Simulation summary

## GeSi3 (space group C2), neutral fluorine at an interstitial site (F_i), calculated in a cell of 24 atoms
PBEsol results
largest host-atom relaxation distance: 0.485 Å

## MoAl12 (space group Im-3), neutral Al interstitial, 26-atom cell
PBE results
largest host-atom relaxation distance: 2.273 Å

## 4H-Cu, neutral oxygen at an interstitial site (O_i), calculated in a cell of 36 atoms
PBEsol results
largest host-atom relaxation distance: 0.180 Å

## TaNb2Al9 (space group Immm), neutral hydrogen at an interstitial site (H_i), calculated in a cell of 36 atoms
r²SCAN results
largest host-atom relaxation distance: 0.067 Å